Computed values

At the PBEsol level, Ca8Pd (Fm-3m) shows a total magnetic moment per atom of 0.00 μB per atom. According to optB86b-vdW, La3TeI7 (P3m1) has a total magnetic moment per atom of 0.00 μB per atom. At the r²SCAN+rVV10 level, Li2HgSiSe4 (P-42m) shows a total magnetic moment per atom of 0.00 μB per atom. According to r2SCAN, TmZr2 (P6/mmm) (remark: 4f moments left out) has a total magnetic moment per atom of 0.00 μB per atom. At the r2SCAN level, HfGeAs (P4/nmm) shows a total magnetic moment per atom of 0.00 μB per atom. According to r²SCAN+U, Pb2ZnCoGe2O8 (P3) (remark: the magnetic order is undecided) has a total magnetic moment per atom of 0.21 μB per atom. According to r²SCAN+rVV10, KSc2ZrO2N2 (R-3m) has a total magnetic moment per atom of 0.00 μB per atom. According to r2SCAN, SnGeTe2 (R-3m) has a total magnetic moment per atom of 0.00 μB per atom. At the HSE06 level, Sc2ZnC2 (I4/mmm) shows a total magnetic moment per atom of 0.00 μB per atom. According to HSEsol, Cr2Ti2O7 (P-1) has a total magnetic moment per atom of 0.00 μB per atom. At the r²SCAN+rVV10 level, MgCd2Sb6 (I4122) shows a total magnetic moment per atom of 0.00 μB per atom. At the r²SCAN+rVV10 level, BaPdP2O7 (Pnma) shows a total magnetic moment per atom of 0.00 μB per atom. According to optB86b-vdW, Sc2Te3 (C2/m) has a total magnetic moment per atom of 0.00 μB per atom. At the r²SCAN+rVV10 level, Ca3SnTe4 (P4/mmm) shows a total magnetic moment per atom of 0.00 μB per atom. According to r²SCAN+rVV10, Cs3NbTe4 (Pnma) has a total magnetic moment per atom of 0.00 μB per atom. At the r2SCAN level, BaS8 (P2/c) shows a total magnetic moment per atom of 0.00 μB per atom. At the r²SCAN+rVV10 level, ZnInN2 (I-42d) shows a total magnetic moment per atom of 0.00 μB per atom. According to r2SCAN, LiLaAl4Si4 (P-3m1) has a total magnetic moment per atom of 0.00 μB per atom. At the r²SCAN+rVV10 level, LiMg2Bi2 (P-3m1) shows a total magnetic moment per atom of 0.00 μB per atom. At the r²SCAN+U+rVV10 level, LuCuO3 (P6_3cm) shows a total magnetic moment per atom of 0.00 μB per atom. At the r2SCAN level, MgGeAsP (I2_12_12_1) shows a total magnetic moment per atom of 0.00 μB per atom. According to r2SCAN, LiBiTe2O8 (C2/c) has a total magnetic moment per atom of 0.00 μB per atom. According to r2SCAN, PON (I4_1/a) has a total magnetic moment per atom of 0.00 μB per atom. At the r2SCAN level, Ga9ON7 (P3m1) shows a total magnetic moment per atom of 0.00 μB per atom. According to r²SCAN+rVV10, Ca2(O2)F2 (P6_3/mmc) has a total magnetic moment per atom of 0.00 μB per atom. At the r2SCAN level, SmY2Ta3O12 (C2/c) (remark: 4f moments left out) shows a total magnetic moment per atom of 0.00 μB per atom. At the r2SCAN level, Pr4OsTl (F-43m) (remark: 4f moments left out) shows a total magnetic moment per atom of 0.00 μB per atom. According to r²SCAN+rVV10, NH4ZnF3 (P-4m2) has a total magnetic moment per atom of 0.00 μB per atom. According to r2SCAN, DyPaNi2B8 (Imm2) (remark: 4f moments left out) has a total magnetic moment per atom of 0.00 μB per atom. According to r²SCAN+rVV10, Li3Pb2Lu3Te8 (P2/m) has a total magnetic moment per atom of 0.00 μB per atom. At the r²SCAN+rVV10 level, Hf(CN2)2 (Fddd) shows a total magnetic moment per atom of 0.00 μB per atom. According to r2SCAN, W3Mn (Fm-3m) has a total magnetic moment per atom of 0.45 μB per atom.